First-principles data

Task: estimate the r²SCAN+rVV10 result for C12H20N12Na2NiO18 in P-1, no. 2.
Answer: elastic constant (C11) 30.8 GPa, elastic constant (C12) 20.5 GPa, elastic constant (C13) 23.4 GPa, elastic constant (C22) 98.3 GPa, elastic constant (C23) 42.3 GPa and elastic constant (C33) 67.1 GPa

Task: estimate the r²SCAN result for AuPb3 in I-42m, no. 121.
Answer: mean Bader basin volume (Au) 25.8 Å³ and mean Bader basin volume (Pb) 28.1 Å³

Q: What does r²SCAN give for La2OSeF2 in P6_3/m, no. 176?
A: The shear modulus is 41.0 GPa, the Young's modulus is 105 GPa, the Poisson ratio is 0.28, the density is 5.97 g/cm³, the hydrostatic bulk modulus is 80.1 GPa and the universal anisotropy index is 0.13.

Task: estimate the r²SCAN+rVV10 result for NbBi2 in I4/mcm.
Answer: field gradient Vzz (Nb) -5.69 ×10²¹ V/m², field gradient's asymmetry (Nb) 0.00, quadrupole coupling size (Nb) 44.0 MHz, highest NQR line (Nb) 7.33 MHz, field gradient Vzz (Bi) -30.9 ×10²¹ V/m² and field gradient's asymmetry (Bi) 0.41

Q: What does r²SCAN give for Mg5Ni in C2/m, no. 12?
A: The states at the Fermi level is 0.32 per eV per atom.

Task: estimate the r²SCAN+rVV10 result for PtPS in Pbcn, no. 60.
Answer: electron effective mass 1.10 m_e

Task: estimate the r²SCAN result for NiPd5 in P4/mmm.
Answer: magnetic moment 0.45 μB/atom

Task: estimate the r²SCAN+rVV10 result for Ti2PTe2 in R-3m, no. 166.
Answer: absorption of a small sphere in water (400 to 700 nm) 11 μm²/μm³ and absorption of a small sphere in water (700 to 1350 nm) 4.3 μm²/μm³

Task: estimate the HSE result for Rb2K3TeO6 in C2/m, no. 12.
Answer: calculated band gap 0.68 eV

Task: estimate the r²SCAN result for Pb2HgNpO6 in R3.
Answer: electron mass (in the ab plane) 2.1 m_e and electron mass (along c) 0.84 m_e

Q: What does r²SCAN give for Hf2Ni5Cu2 in C2/m, no. 12?
A: The states at Fermi level with spin-orbit coupling is 0.55 per eV per atom and the cohesive energy with spin-orbit coupling is 5.10 eV/atom.

Q: What does r²SCAN give for Mn3Cr9S16 in R3m?
A: The nearest neighbours (Cr–S) is 2.33 Å and the nearest neighbours (Mn–S) is 2.36 Å.

Q: What does r²SCAN+rVV10 give for SrPdBi2 in P4/nmm, no. 129?
A: The field gradient Vzz (Sr) is -1.78 ×10²¹ V/m², the field gradient's asymmetry (Sr) is 0.00, the quadrupole coupling size (Sr) is 13.1 MHz, the highest NQR line (Sr) is 2.18 MHz, the field gradient Vzz (Pd) is 2.99 ×10²¹ V/m² and the field gradient's asymmetry (Pd) is 0.00.

Task: estimate the r²SCAN result for UPdSb in P6_3/mmc, no. 194.
Answer: states at the Fermi level 0.40 per eV per atom

Task: estimate the r²SCAN result for Mn2ZnN in Cmcm, no. 63.
Answer: shear modulus 86.8 GPa, Young's modulus 203 GPa, Poisson ratio 0.17, density 6.67 g/cm³, hydrostatic bulk modulus 101 GPa and universal anisotropy index 0.02

Task: estimate the r²SCAN+rVV10 result for RbF·2H2O in Pmc2_1, no. 26.
Answer: mean Bader basin volume (Rb) 27.2 Å³, mean Bader basin volume (O) 21.7 Å³, mean Bader basin volume (H) 1.8 Å³ and mean Bader basin volume (F) 16.3 Å³

Task: estimate the r²SCAN result for Ni2CoTe2 in Ibam, no. 72.
Answer: mean Bader charge (Ni) 0.09 e, mean Bader charge (Co) -0.02 e and mean Bader charge (Te) -0.08 e

Q: What does r²SCAN give for Cu2Au6Al in P42/mnm?
A: The mean Bader basin volume (Cu) is 11.1 Å³, the mean Bader basin volume (Au) is 19.1 Å³ and the mean Bader basin volume (Al) is 5.5 Å³.

Task: estimate the r²SCAN result for ordered LaGa2.5Al0.5 in Amm2, no. 38.
Answer: resistivity times mean free path along worst axis 37.8 ×10⁻¹⁶ Ω m²

Task: estimate the r²SCAN result for La2Co3ZnGe4 in P-4m2, no. 115.
Answer: electrons per atom (filled shells, La 5d) 2.3, band centre from the Fermi level (filled shells, La 5d) -2.75 eV, electrons per atom (filled shells, La 4f) 0.2, band centre from the Fermi level (filled shells, La 4f) -1.61 eV, electrons per atom (filled shells, Co 3d) 7.9 and band centre from the Fermi level (filled shells, Co 3d) -1.66 eV

Q: What does r²SCAN give for MgCuZn3 in Cmcm, no. 63?
A: The mean Bader charge (Mg) is 1.56 e, the mean Bader charge (Cu) is -0.54 e and the mean Bader charge (Zn) is -0.34 e.

Q: What does r²SCAN+rVV10 give for Ba5GaI5 in C2/m, no. 12?
A: The volume is 47.0 Å³/atom.

Task: estimate the r²SCAN result for Ca3Au2 in P4/mbm.
Answer: interband ε2 (0.5 eV) 62, interband ε2 (0.75 eV) 46, interband ε2 (1 eV) 35, interband ε2 (1.25 eV) 29, interband ε2 (1.5 eV) 19 and interband ε2 (2 eV) 9.1

Task: estimate the r²SCAN result for Sr3CaZn2 in P4mm.
Answer: volume 35.4 Å³/atom